Computed values

cubic GaAl3Sb4 (space group P-43m, cubic), Sb-site vacancy (V_Sb), growth conditions giving the lowest defect formation energy by r²SCAN+rVV10 with HSE06 band edges -> defect formation energy ΔHD,q (q = +3, EF = EV) 3.21 eV, defect formation energy ΔHD,q (q = +2, EF = EV) 3.18 eV, defect formation energy ΔHD,q (q = +1, EF = EV) 2.90 eV, defect formation energy ΔHD,q (q = 0, EF = EV) 3.48 eV, defect formation energy ΔHD,q (q = -1, EF = EV) 3.85 eV, defect formation energy ΔHD,q (q = -2, EF = EV) 5.12 eV
CaBi2O4 (space group C2/m), (001) surface, ending in O over Bi, from the bulk band edges by r²SCAN -> IP 5.85 eV
Sc6CoAl2 (space group P-62m), (11-20) surface, ending in Sc over 2 Sc by r²SCAN -> workfunction 3.38 eV
orthorhombic NbNiB(001) (space group Cmcm, orthorhombic), outermost layer NbNiB, subsurface NbNiB by r²SCAN -> workfunction 4.23 eV
monoclinic Ba2Ca(BO3)2 (space group C2/m, monoclinic), substitutional Li impurity at the Ca site (Li_Ca) by r²SCAN with HSE06 band edges (remark: further charges may be stable) -> unpaired electron number in the q = 0 state 1, unpaired electron number in the q = -1 state 0.00
PdSeO3 (space group P21/m), O vacancy, site 4f at 0.3 0.54 0.29 by HSE06 -> transition level ε(0/-) measured from the VBM 2.69 eV, transition level ε(0/-) measured down from the CBM 0.15 eV
alpha-Al2O3 (space group R-3c), F on O's site next to Ge on Al's site by HSE06 (remark: some electrons of F_O–Ge_Al(-4) may be the host's own) -> total magnetic moment in charge state -4 0 μ_B
monoclinic silver(I) selenite (space group P2_1/c, monoclinic), substitutional F impurity at the O site (F_O), crystallographic site 4e, x/a = 0.31, y/b = 0.22, z/c = 0.81 by r²SCAN with HSE06 band edges -> transition level ε(+/0) measured from the VBM 2.10 eV, transition level ε(+/0) measured down from the CBM 1.24 eV, transition level ε(0/-) measured from the VBM 2.15 eV, transition level ε(0/-) measured down from the CBM 1.20 eV
icosahedral boron arsenide (B6As), substitutional Te impurity at the As site (Te_As) by r²SCAN with HSE06 band edges (remark: further charges may be stable) -> FWHM at 300 K of the luminescence from hole capture by a centre of charge 0 0.31 eV
LuNi0.75Cr0.25O3 (space group P2_1/c, monoclinic), random solid solution by r²SCAN+U -> site-averaged size of the atomic-sphere spin moment on chromium 1.74 μ_B, site-averaged size of the atomic-sphere spin moment on nickel 1.30 μ_B
tetragonal InPS4(112) (space group I-4, tetragonal), outermost layer S, subsurface 2 S, from the bulk band edges by HSE06 -> IP 7.74 eV
Cs2CrH4F10 (space group P21/c), (011) surface, ending in HF (out of HF2) over F (out of HF2) and CsH2F, from the bulk band edges by r²SCAN+U -> IP 7.90 eV